Simulation summary

SnGe2CO8 (Cmm2) | PET-MAD-S 1.6 (machine-learned potential) (remark: doubtful: it relaxed to a cell whose proportions differ from the given one's by over 8%) | atomic volume 10.1 A^3/atom
Al4In4N12ScY3 (P3m1) | GGA-PBEsol | atomic volume 11.5 A^3/atom
B2NP (R3m) | GGA-PBE | atomic volume 9.0 A^3/atom
In2GaAlS6 (indium gallium aluminum sulfide) (P-6m2), at 1 GPa | PET-OMat-S (machine-learned potential) | atomic volume 21.2 A^3/atom
IrPtO4 (iridium platinum oxide) (P-3m1), +0.8% biaxial strain in the (0001) plane | r2SCAN+rVV10 | atomic volume 11.5 A^3/atom
CN2Nb3 (Amm2) | PET-OMat-S (machine-learned potential) | atomic volume 11.9 A^3/atom
Ge2SiSn (R3m), +0.8% biaxial strain in the (0001) plane | MACE-MPA-0 (machine-learned potential) | atomic volume 25.5 A^3/atom
Al2InN8Sb5 (I-4m2) | PET-OMat-S (machine-learned potential) | atomic volume 16.1 A^3/atom
Hf3ZrO8 (hafnium zirconium oxide) (P-42m), +0.5% biaxial strain in the (001) plane | GGA-PBE | atomic volume 11.3 A^3/atom
Al3AsGa2P4 (Imm2) | GGA-PBEsol | atomic volume 20.8 A^3/atom
Al3AsSb2 (P3m1) | MACE-MPA-0 (machine-learned potential) | atomic volume 27.6 A^3/atom
Cd2Cl3Hg2I5 (Pmm2), +2% biaxial strain in the (001) plane | PBE+D3(BJ) | atomic volume 35.3 A^3/atom
Ge3N8Si3 (P-6), +0.75% biaxial strain in the (0001) plane | PET-OMat-S+D3(BJ) (machine-learned potential) | atomic volume 11.5 A^3/atom
Bi2RuFeO6 (R3) | GGA-PBEsol | atomic volume 12.1 A^3/atom
GeN2OSi (P2_1), -0.75% biaxial strain in the (100) plane | GGA-PBE | atomic volume 13.0 A^3/atom
Au-Cu-Sn compound AuCuSn2 (Imm2) | GGA-PBE | atomic volume 21.6 A^3/atom
LaIrSi-type AsBaPt | GGA-PBE | atomic volume 26.5 A^3/atom
SSeZn2 (R3m) | DFT-LDA | atomic volume 19.9 A^3/atom
Cu5NiSn2 (Pmm2), +2.4% uniaxial strain along [001] | PET-OMat-S (machine-learned potential) | atomic volume 14.2 A^3/atom
Cd4HgS5 (cadmium mercury sulfide) (Imm2) | r2SCAN+rVV10 | atomic volume 25.1 A^3/atom
Ba4Nb2O9 (barium niobium oxide) (P6_3/m), +0.8% biaxial strain in the (0001) plane | PET-MAD-S 1.6 (machine-learned potential) | atomic volume 17.8 A^3/atom
Sc3AlN4 (scandium aluminum nitride) (Cmmm) | GGA-PBEsol | atomic volume 10.5 A^3/atom
GeO8Ti3 (P312) | DFT-LDA | atomic volume 23.0 A^3/atom
Mg4TeO7 (F-43m), -3.6% biaxial strain in the (001) plane | GGA-PBEsol | atomic volume 12.9 A^3/atom
defect chalcopyrite Ga2HgSe4 | r²SCAN | atomic volume 26.2 A^3/atom
Ta2Nb2VN5 (tantalum niobium vanadium nitride) (C2/m), at 9 GPa | GGA-PBEsol | atomic volume 9.9 A^3/atom
2H-AlP, -1.2% biaxial strain in the (11-20) plane | WC | atomic volume 20.4 A^3/atom
Co2NiSi6 (C2/m), C2/m order | GGA-PBEsol | atomic volume 12.6 A^3/atom
Sr-Pd-Ga compound SrPdGa3 (Cmcm), +2% uniaxial strain along [100] | r²SCAN | atomic volume 20.3 A^3/atom
Fe4Ni (R-3m) | EAM (force field) | atomic volume 11.7 A^3/atom
Au2HgInSn (P-6m2) | MACE-MPA-0 (machine-learned potential) | atomic volume 24.7 A^3/atom
SnCO4 (C2) | GGA-PBE | atomic volume 17.5 A^3/atom